DFT results

Compound, Space group, Case, Method, Remark, Result
aqueous cleavage of the Si-O bond of Si-OH at a bridgehead of the cage Si(OSiH2O)3SiH (a cluster model of SiO2) by water, -, "model with 3 extra explicit waters, reacting associatively in pure water", ωB97M-V/C-PCM//B3LYP-D4, this method missed its lab check, "ΔG(separated reactants → reactant complex) at 25 °C 19.4 kJ/mol; G(first intermediate, adduct) − G(separated reactants) at 25 °C 55.7 kJ/mol; ΔG of the second intermediate vs. separated reactants (adduct, 25 °C) 97.0 kJ/mol; Gibbs free energy of the third intermediate (adduct) relative to the separated reactants at 25 °C 53.1 kJ/mol; TS4 Gibbs energy ΔG referenced to the separate reactants at 25 °C (Si–O bond rupture) 54.6 kJ/mol; relative free energy of the product complex (PC) at 25 °C, with the sum of the isolated reactants set to zero 19.6 kJ/mol"
amorphous In-Ga-Zn oxide (In:Ga:Zn = 1:2:1), -, "In atom (neighbours O at 2.09, 2.11, 2.15, 2.17 and 2.34 Å; nearest metal Ga at 3.04 Å; 4.83 Å from the defect) at an O vacancy with two H 2.4 and 2.7 Å away (charge +1; as H2; the missing O was bonded to 1 In, 1 Ga and 1 Zn; the metals nearest to the vacant site are Ga at 2.0 Å, Zn at 2.0 Å, In at 2.9 Å, Ga at 3.1 Å and Ga at 3.2 Å)", DFT-r2SCAN, not checked against measurements; a learned potential made the glass; this method's Ga and In couplings were 30 to 70% too small in two measured radicals; the isotropic part lacks core polarization; this form is never the stable one in HSE06, A_iso(¹¹⁵In) 115 MHz; smallest-magnitude eigenvalue of the In-115 hyperfine matrix 114 MHz; intermediate-magnitude principal value of the ¹¹⁵In hyperfine tensor 115 MHz; largest-magnitude eigenvalue of the In-115 hyperfine matrix 117 MHz
iridium oxide (IrO2), #136, "rutile type, shear system (010)[001], other stress components held at zero", DFT-r2SCAN, "run without spin, though a magnetic state lies lower at the highest stress", τ_true(γ = 21%) 24.6 GPa; τ_true(γ = 24.5%) 28.3 GPa; τ_true(γ = 28%) 31.2 GPa; τ_true(γ = 31.5%) 34.0 GPa; τ_true(γ = 35%) 36.2 GPa; τ_true(γ = 38.5%) 38.0 GPa
supported cluster of 5 tungsten atoms on bare β-Si3N4(0001), -, "most favorable adsorption geometry found, cluster unreacted with the surface", r2SCAN+rVV10, "this method missed its lab check; the intact adatom is only metastable; the surface is metastable, as it has a lower form; the flat form isn't level", "cluster binding energy per atom vs. separated adatoms on the surface (positive = bound) -0.10 eV; binding energy of one atom to the rest of the adsorbed cluster, relative to an isolated adatom (positive if bound) -0.19 eV"
"Ge(110), with one H on each top Ge atom", -, "etch step Cl2(g) → Cl (on a further H) + Cl (on the site's own Ge and its neighbour Ge), with the surface's Ge-Ge (the named bond) and Ge-Ge and Ge-H parted, which frees HCl (the first reaction of Cl2 near the Ge-Ge back bond of (*Ge)(*GeH)GeCl2; once the site has reacted with 1 HCl), 1.36 nm² cell", HSE06-D3(BJ)//r2SCAN+rVV10, not checked against measurements, binding energy of the reactant on the surface before reaction (negative if bound) -0.29 eV; ΔE_rxn (separated reactants → product) -1.29 eV
an extra Ni atom in amorphous Ga2O3, -, mean over cells' lowest sites, HSE06 on r2SCAN geometries, not checked against measurements; a learned potential made the glass, (2+/3+) triple donor level above the valence band 0.35 eV
slab of Si(110) whose top-layer atoms are each capped with one H, -, "etch step (*Si)(*SiH)2SiF + HF(g) + H2O(g) → (*Si)(*SiH)SiF2 + *SiH2 + H2O(g) (HF breaking the Si-Si chain bond, with H2O as the proton's relay), 1.25 nm² surface cell", rev-vdW-DF2//r2SCAN+rVV10, not checked against measurements, E(slab with both reactants co-adsorbed) − E(slab) − ΣE(isolated molecules) -0.79 eV; E(separated products) − E(separated reactants) -0.27 eV; relative energy of the adsorbed product state (separated reactants = 0) -0.46 eV; desorption energy of the gas-phase product 0.19 eV
aluminum nitride (AlN), -, "sulfur–vacancy complex (S_N–Vac_Al), charge +1, spin 3/2, about Cs symmetry, nucleus: Al with 4 N at 1.88 to 1.90 Å, 1.88 Å from the atom with the most spin", PBEsol on HSE06 geometries, the ground state is unsure, e²qQ/h of ²⁷Al 3.36 MHz; ∫(ρ↑ − ρ↓) dV over the atom's Voronoi cell -0.002 electrons
"tetragonal Hf0.5Zr0.5O2:Sc,Mo (P42/nmc, 12.5% Sc and 6.25% Mo relative to all cations)", -, "fully relaxed Hf13Zr13Sc4Mo2O64 supercell, one special quasi-random structure", HSE06 on r2SCAN+rVV10 geometries, the same calculation in r2SCAN+rVV10 missed its lab check, energy above the polar orthorhombic phase (Pca2_1) 6.9 meV per formula unit
hydrogen interstitial (H_i) in amorphous InGaZnO4, -, sample-averaged value, r2SCAN + transition-state theory, "a learned potential made the glass; the activation energy is too high, to judge by measurements", "log10 D_eff [cm²/s] (T = 100 °C, EF = CBM, trapping at q = -1) -17.6; log10 D_eff [cm²/s] (T = 200 °C, EF = CBM, trapping at q = -1) -14.2; log10 D_eff [cm²/s] (T = 300 °C, EF = CBM, trapping at q = -1) -12.0"
the reaction cyclo[CH2CHCHCHCHCH]* → C6H6* + H* on Si/Ti-terminated Ti5Si3(0001), -, -, RPBE//rev-vdW-DF2, not checked against measurements; the program warned about an electronic state, energy of reaction with all species adsorbed separately -1.25 eV
[Sc(NH2O)(H2O)5]²⁺(aq), -, "distorted pentagonal bipyramidal, singlet, ligand bound by 1 O on N and 1 amine N; ligand, in any protonation state: hydroxylamine", ωB97M-V/SMD//B3LYP-D4 with no outer waters, -, energy of the highest occupied molecular orbital -9.982 eV; orbital energy of the possibly diffuse LUMO 0.369 eV; implicit solvation energy -900.3 kJ/mol; magnitude of the dipole moment with the center of mass as origin 9.35 D
Hf on Ru's site in amorphous Ru37Ta37N26, -, mean over sites, DFT-r2SCAN, not checked against measurements; a learned potential made the glass; some hops end in hardly any well; only 1 site gave a value; sites were chosen for an easy hop of the host's atom, activation barrier for a jump into an adjacent vacant Ru site 0.43 eV
polar orthorhombic Hf0.75Zr0.25O2 (space group 29) with cation-site Mg at 3.12% and compensating O vacancies on 1.56% of the O sublattice, -, "zero stress, single Hf23Zr8MgO63 SQS, homogeneous polarization switching via Pbcm, O ions crossing the cation planes", r2SCAN+rVV10, -, average displacement of the anions with respect to the cations 0.699 Å; path-averaged effective charge of an anion -2.01 e
amorphous TiO2, -, "one triplet O2 molecule, at one cell's bottleneck, in a ring of 5 Ti and 5 O atoms, centred 1.63 Å from the nearest atom of the undisturbed glass, closest contact O to O 2.26 Å, at the transition state", r2SCAN+rVV10, a learned potential made the glass; bonds of the glass change; the search can miss sites where the gas takes an electron or reacts, "maximum guest harmonic frequency in the frozen-host approximation 1380 cm⁻¹; 2nd highest harmonic frequency of the guest (host atoms fixed) 360 cm⁻¹; ω_harm of the guest (3rd highest mode, fixed host) 270 cm⁻¹; 4th highest harmonic vibrational wavenumber of the guest in the rigid glass 250 cm⁻¹; 5th highest harmonic vibrational wavenumber of the guest in the rigid glass 220 cm⁻¹"
α-Al2O3, R-3c, "Ca on Al's site next to Cl on O's site, in its lowest form at each charge", DFT-r2SCAN, not checked against measurements, "lowest principal value of the force dipole tensor at defect charge q = 0 (positive when it dilates the crystal) 24.4 eV; intermediate eigenvalue of the elastic dipole tensor in charge state 0 (positive for lattice expansion) 39.4 eV; highest principal component of the elastic dipole tensor, P_max (charge state 0, positive for expansion of the host) 43.9 eV"